- bare, unpassivated (100) MgO, surface Mg atom (bonded to 5 O, and to N of the adsorbate; 0.1 Å above the adsorbate-free surface's top heavy atom) beside intact adsorbed NH3, coverage 0.71 per nm²: r²SCAN+rVV10 shortest bond length Mg-O 2.12 Å, longest bond length Mg-O 2.20 Å, bond length Mg-N (to the adsorbate) 2.23 Å
- an O vacancy in amorphous In-Ga-Zn oxide (In:Ga:Zn = 1:2:1), mean over 8 sites with 1 In + 2 Ga around the O site: DFT-HSE06 (remark: a learned potential made the glass; not checked against measurements; the RPA puts such levels lower in energy) transition level below conduction band (+2/0, after any downhill hop at each charge) -0.30 eV
- reaction Ru(acac)2* → Ru(acac)* + acac* on Al-terminated RuAl(100), acac: acetylacetonate: r²SCAN+rVV10//rev-vdW-DF2 (remark: this method puts whole depositions too far uphill) reaction energy (each species adsorbed separately) 0.81 eV
- amorphous oxide of Ga and Zn in the atomic ratio 5:1, Ga atom (with a share of the trapped electrons; neighbours O at 1.86, 1.88 and 1.93 Å; nearest metal Ga at 2.45 Å; 1.53 Å from the defect) at an O vacancy (charge 0; the missing O was bonded to 3 Ga; nearest metals Ga at 1.5 Å, Ga at 1.9 Å, Ga at 2.5 Å, Ga at 3.1 Å and Ga at 3.5 Å): r²SCAN ΔSCF (remark: not checked against measurements; a learned potential made the glass) core-level Ga 2p binding-energy shift (relative to its element's mean in the defect-free film) -0.63 eV
- Pca2_1 Hf₀.₅Zr₀.₅O₂:(Al,Y) with 3.12% Al and 3.12% Y on the cation sublattice and 1.56% charge-compensating V_O on the O sublattice, stress-free, one quasi-random Hf15Zr15AlYO63 cell: DFT-HSE06 (remark: not checked against measurements) Hill bulk modulus 198 GPa, Hill shear modulus 100 GPa
- polar Pca2₁ phase of HfO₂ with 3.12 cat.% Gd and F on 1.56% of anion sites, stress-free, one quasi-random Hf31GdO63F cell, uniform polarization reversal with the polar and spacer layers swapping roles: DFT-PBEsol (remark: not checked against measurements; another path to the same state is lower) switching barrier 92.1 meV per formula unit
- Ge-doped InAs (F-43m, 2.8×10²⁰ cm⁻³, 1.56% of In sites substituted), periodic array of neutral dopants, at the undoped r2SCAN+rVV10 lattice, no spin-orbit coupling: LAK on r²SCAN geometries (remark: the same calculation in HSE06 missed its lab check) computed change in the band gap (undoped host with as many electrons in jellium) -0.004 eV
- host O atom near the interface of a-Al₂O₃ on a-InGaZn₄O₇, 0.1 Å into the amorphous Al2O3 from interface 1, total charge +1, reaction: O-H → H on another O, sought towards the channel's middle: DFT-r2SCAN (remark: one path at one site in one model; not checked against measurements) forward barrier 0.26 eV, reverse barrier 0.35 eV, reaction energy (final less initial state) -0.09 eV
- monoclinic (P21/c) ZrO2 with Sc on 12.5% of the cation sites and F on 6.25% of the anion sites, stress-free, one quasi-random Zr28Sc4O60F4 cell: DFT (LDA) (remark: not checked against measurements) shortest edge of the pseudocubic cell 5.094 Å, middle edge of the pseudocubic cell 5.156 Å, longest edge of the pseudocubic cell 5.253 Å
- antipolar orthorhombic (Pbca) Hf0.5Zr0.5O2 with Mg on 3.12% of the cation sites and compensating vacancies on 1.56% of the O sites, clamped to the polar phase's (001) plane at 0% biaxial strain, in its own lowest orientation, one quasi-random Zr16Hf15MgO63 cell: r²SCAN+rVV10 mean Bader charge of Mg 1.77 e, mean Bader charge of Hf 2.73 e, mean Bader charge of Zr 2.69 e, mean Bader charge of O -1.36 e
- bare Ru(0001), (cyclopentadienyl)tris(dimethylamido)hafnium adsorbed on a full inhibitor layer of hexafluoroacetylacetone (enol) (bound by Hhfac → C5HO2F6* + ½ H2; 2.5 per nm²), less one molecule per cell,, 1.57 nm² cell: transition-state theory on optB88-vdW//r²SCAN+rVV10 (remark: not checked against measurements; with estimated vibrations) Arrhenius activation energy of molecular desorption (250 °C) 2.40 eV, log10 of the rate constant of molecular desorption in s⁻¹ (150 °C) -4.7, log10 of the rate constant of molecular desorption in s⁻¹ (250 °C) 0.7, log10 of the rate constant of molecular desorption in s⁻¹ (350 °C) 4.4
- gas-phase dissociative ionization e⁻ + ReO2Me → ReO2 + CH3⁺ + 2 e⁻: CCSD(T)//ωB97X-D3(BJ) (remark: not checked against measurements; some of this molecule's thresholds have a large triples correction) thermochemical threshold energy at 0 K 13.19 eV
- reaction [GeF₃(OH)₃]²⁻ + HF ⇌ [GeF₄(OH)₂]²⁻ + H₂O in aqueous solution: r²SCAN-D4/SMD//B3LYP-D4 with 12 explicit outer waters (remark: not checked against measurements, and ωB97M-V/SMD's mean absolute error on binding constants is 1.8 log units) log10 of the equilibrium constant at 25 °C 4.3
- the reaction SiH3OH* → SiH2OH* + H* on Si-terminated tetragonal WSi2(112): optB88-vdW//rev-vdW-DF2 (remark: not checked against measurements) reaction energy (each species adsorbed separately) -0.95 eV
- gaseous InCl(NH2), name: amidochloroindium: ωB97M-V//ωB97X-D3(BJ) (remark: not checked against measurements) vertical ionization energy 8.51 eV, adiabatic ionization energy 7.40 eV, vertical electron affinity 2.04 eV, adiabatic electron affinity 2.57 eV, anion vertical detachment energy 2.98 eV
- gas-phase reaction Mo(MeCp)(CO)(NO) + B(OH)(OSiH3)2 → MoH(OB(OSiH3)2)(MeCp)(CO)(NO), second reactant: a molecular model of boron's hydroxyl; surface modeled: silica: transition-state theory with Eckart tunneling on PBE0-D3(BJ)//ωB97X-D3(BJ) (remark: not checked against measurements) log10 of the rate constant in cm³ molecule⁻¹ s⁻¹ (100 °C, high-pressure limit) -13.9, log10 of the rate constant in cm³ molecule⁻¹ s⁻¹ (200 °C, high-pressure limit) -14.4, log10 of the rate constant in cm³ molecule⁻¹ s⁻¹ (300 °C, high-pressure limit) -14.7, log10 of the rate constant in cm³ molecule⁻¹ s⁻¹ (400 °C, high-pressure limit) -14.9
- amorphous phase of In-Ga-Zn-O with 4:1:1 cation stoichiometry, O atom (bonded to 2 In, 1 Ga and 1 Zn; to 3 In and 1 Zn without the defect; 1.79 Å from the defect) at interstitial H (charge -1; as a hydroxyl; nearest metals In at 2.4 Å, Zn at 2.5 Å, In at 2.5 Å, In at 2.8 Å and In at 2.9 Å): LAK on r²SCAN geometries (remark: such values missed their lab check; a learned potential made the glass; metals trap two of the electrons, and in HSE06 such forms are almost never as stable as charge +1; includes a lasting rearrangement of the glass) quadrupole coupling C_Q of ¹⁷O -1.32 MHz
- methylated amorphous SiO2 (a model of SiOCH), with 2.8 Si-CH3 and 1.4 OH per nm², reaction PhCOOH → C7H5O2* + H* (by O-H scission, opening one of the surface's Si-O bonds; PhCOOH = benzoic acid), 1.45 nm² cell, gas at 10 Pa: transition-state theory on ωB97M-V//r²SCAN+rVV10 (remark: r2SCAN+rVV10 missed its lab check on sticking probabilities; one patch of a glass that a learned potential made; the product can fall back, so it assumes a further step that takes 1 s; the slab may have a lower form; with estimated vibrations) log10 of the net rate per site in s⁻¹, ignoring competing reactions (150 °C) -14.8, log10 of the net rate per site in s⁻¹, ignoring competing reactions (250 °C) -14.8, log10 of the net rate per site in s⁻¹, ignoring competing reactions (350 °C) -14.7, log10 of the net rate per site in s⁻¹, ignoring competing reactions (450 °C) -14.7
- monoclinic HfO2 [P21/c], interstitial Cu, net spin 1 μB at charge +2 and 0 μB at charge +1: DFT-r2SCAN (remark: one vibration describes it poorly; the host also self-traps holes; such barriers missed their lab check, and real ones can be far lower) classical capture barrier from the configuration-coordinate curves (hole capture at charge +1) 0.00 eV, Marcus capture barrier (hole capture at charge +1) 0.00 eV
- ordered In₀.₇₅Al₀.₂₅As [P4̄3m], interstitial Ni atom (Niᵢ), an ordered alloy: G₀W₀@r²SCAN + r²SCAN+rVV10 relaxation energies (remark: a lower state may be missing; spin-orbit coupling matters here, and is left out; less sure for a partly filled d or f shell; not converged with the cell's size; not checked against measurements) transition level above valence band (+1/0) 0.70 eV
- the gas-phase reaction ZnCl(O2CH) → ZnHCl + CO2: r²SCAN-D4//PBE0-D3(BJ) (remark: not checked against measurements) activation enthalpy at 298 K (one step) 129.2 kJ/mol
- dissociative electron attachment to gas-phase ScCl₃ yielding Cl⁻ and ScCl₂: r²SCAN-D4//ωB97X-D3(BJ) (remark: not checked against measurements) thermochemical threshold energy at 0 K 1.71 eV
- formation of the SH⁻ fragment ion from gas-phase CH₂SH⁻ by neutral loss of CH₂, parent molecule: sulfanylmethyl radical: ωB97M-V//ωB97X-D3(BJ) (remark: not checked against measurements) dissociation energy at 0 K 2.14 eV
- MnP-type WP [Pnma], r2SCAN structure, axes b < a < c: PBEsol + Boltzmann transport with a constant mean free path (remark: the same calculation in r2SCAN missed its lab check; so anisotropic that a polycrystal's value can lie far from the mean) apparent carrier density from the size of the mean Hall coefficient at 295 K 2.63 ×10²² cm⁻³, Hall mobility at 295 K per nm of mean free path 1.44 cm²/(V s)